* TiSn7O16 (space group Immm): DFT-r2SCAN root-mean-square displacement of Ti along one axis at 298 K 0.065 angstrom, root-mean-square displacement of Sn along one axis at 298 K 0.055 angstrom, root-mean-square displacement of O along one axis at 298 K 0.073 angstrom
* Cs2Mn3Te4 (space group Ibam): r2SCAN+rVV10 root-mean-square displacement of Cs along one axis at 298 K 0.155 angstrom, root-mean-square displacement of Mn along one axis at 298 K 0.129 angstrom, root-mean-square displacement of Te along one axis at 298 K 0.129 angstrom
* CoGeTe3 (space group R-3): r2SCAN+rVV10 root-mean-square displacement of Co along one axis at 298 K 0.099 angstrom, root-mean-square displacement of Ge along one axis at 298 K 0.124 angstrom, root-mean-square displacement of Te along one axis at 298 K 0.105 angstrom
* CsCdAsO4 (space group P21/m): DFT-r2SCAN root-mean-square displacement of Cs along one axis at 298 K 0.150 angstrom, root-mean-square displacement of Cd along one axis at 298 K 0.117 angstrom, root-mean-square displacement of As along one axis at 298 K 0.109 angstrom, root-mean-square displacement of O along one axis at 298 K 0.137 angstrom
* ScNiGa2 (space group Cmcm): DFT-r2SCAN root-mean-square displacement of Sc along one axis at 298 K 0.080 angstrom, root-mean-square displacement of Ni along one axis at 298 K 0.077 angstrom, root-mean-square displacement of Ga along one axis at 298 K 0.079 angstrom
* LiHF2 (space group R-3m): DFT-r2SCAN root-mean-square displacement of Li along one axis at 298 K 0.136 angstrom, root-mean-square displacement of H along one axis at 298 K 0.154 angstrom, root-mean-square displacement of F along one axis at 298 K 0.126 angstrom
* Cu2SiSe2S (space group Cmc21): DFT-r2SCAN root-mean-square displacement of Cu along one axis at 298 K 0.124 angstrom, root-mean-square displacement of Si along one axis at 298 K 0.087 angstrom, root-mean-square displacement of Se along one axis at 298 K 0.094 angstrom, root-mean-square displacement of S along one axis at 298 K 0.090 angstrom
* NiCoRhO4 (space group P4122): r2SCAN+U root-mean-square displacement of Ni along one axis at 298 K 0.066 angstrom, root-mean-square displacement of Co along one axis at 298 K 0.071 angstrom, root-mean-square displacement of Rh along one axis at 298 K 0.056 angstrom, root-mean-square displacement of O along one axis at 298 K 0.075 angstrom
* Mg(AsF6)2 (space group P-1): r2SCAN+rVV10 root-mean-square displacement of Mg along one axis at 298 K 0.103 angstrom, root-mean-square displacement of As along one axis at 298 K 0.099 angstrom, root-mean-square displacement of F along one axis at 298 K 0.128 angstrom
* SrUO4 (space group R-3m): DFT-r2SCAN root-mean-square displacement of Sr along one axis at 298 K 0.073 angstrom, root-mean-square displacement of U along one axis at 298 K 0.059 angstrom, root-mean-square displacement of O along one axis at 298 K 0.081 angstrom
* PdP2 (space group C2/c): DFT-r2SCAN root-mean-square displacement of Pd along one axis at 298 K 0.069 angstrom, root-mean-square displacement of P along one axis at 298 K 0.070 angstrom
* Ba2InO3F (space group P4/nmm): DFT-r2SCAN root-mean-square displacement of Ba along one axis at 298 K 0.092 angstrom, root-mean-square displacement of In along one axis at 298 K 0.074 angstrom, root-mean-square displacement of O along one axis at 298 K 0.115 angstrom, root-mean-square displacement of F along one axis at 298 K 0.163 angstrom
* Cu2CdSnTe3Se (space group Cm): r2SCAN+rVV10 root-mean-square displacement of Cu along one axis at 298 K 0.144 angstrom, root-mean-square displacement of Cd along one axis at 298 K 0.140 angstrom, root-mean-square displacement of Sn along one axis at 298 K 0.113 angstrom, root-mean-square displacement of Te along one axis at 298 K 0.117 angstrom, root-mean-square displacement of Se along one axis at 298 K 0.117 angstrom
* Tb2FeC4 (space group Ibam): DFT-r2SCAN root-mean-square displacement of Tb along one axis at 298 K 0.067 angstrom, root-mean-square displacement of Fe along one axis at 298 K 0.066 angstrom, root-mean-square displacement of C along one axis at 298 K 0.073 angstrom
* zinc blende GaSb: r2SCAN+rVV10 root-mean-square displacement of Ga along one axis at 298 K 0.107 angstrom, root-mean-square displacement of Sb along one axis at 298 K 0.099 angstrom
* ZnMnGa4Se8 (space group C2): r2SCAN+rVV10 root-mean-square displacement of Zn along one axis at 298 K 0.115 angstrom, root-mean-square displacement of Mn along one axis at 298 K 0.118 angstrom, root-mean-square displacement of Ga along one axis at 298 K 0.105 angstrom, root-mean-square displacement of Se along one axis at 298 K 0.104 angstrom
* Ta2Ir2GaSb (space group I-42d): DFT-r2SCAN root-mean-square displacement of Ta along one axis at 298 K 0.054 angstrom, root-mean-square displacement of Ir along one axis at 298 K 0.055 angstrom, root-mean-square displacement of Ga along one axis at 298 K 0.069 angstrom, root-mean-square displacement of Sb along one axis at 298 K 0.059 angstrom
* TaGe (space group P213): DFT-r2SCAN root-mean-square displacement of Ta along one axis at 298 K 0.058 angstrom, root-mean-square displacement of Ge along one axis at 298 K 0.068 angstrom
* CuGaGeTe4 (space group I-4): r2SCAN+rVV10 root-mean-square displacement of Cu along one axis at 298 K 0.127 angstrom, root-mean-square displacement of Ga along one axis at 298 K 0.116 angstrom, root-mean-square displacement of Ge along one axis at 298 K 0.105 angstrom, root-mean-square displacement of Te along one axis at 298 K 0.110 angstrom
* Cs3InO3 (space group P21/c): r2SCAN+rVV10 root-mean-square displacement of Cs along one axis at 298 K 0.142 angstrom, root-mean-square displacement of In along one axis at 298 K 0.111 angstrom, root-mean-square displacement of O along one axis at 298 K 0.152 angstrom
* TiO2-B: DFT-r2SCAN root-mean-square displacement of Ti along one axis at 298 K 0.063 angstrom, root-mean-square displacement of O along one axis at 298 K 0.082 angstrom
* Mn3GeC (space group I4/mcm): DFT-r2SCAN root-mean-square displacement of Mn along one axis at 298 K 0.067 angstrom, root-mean-square displacement of Ge along one axis at 298 K 0.072 angstrom, root-mean-square displacement of C along one axis at 298 K 0.069 angstrom
* Al2SbP (space group I-42d): r2SCAN+rVV10 root-mean-square displacement of Al along one axis at 298 K 0.094 angstrom, root-mean-square displacement of Sb along one axis at 298 K 0.089 angstrom, root-mean-square displacement of P along one axis at 298 K 0.087 angstrom
* VO(SeO3)·H2O (space group P-1): r2SCAN+U+rVV10 root-mean-square displacement of V along one axis at 298 K 0.084 angstrom, root-mean-square displacement of H along one axis at 298 K 0.211 angstrom, root-mean-square displacement of Se along one axis at 298 K 0.086 angstrom, root-mean-square displacement of O along one axis at 298 K 0.115 angstrom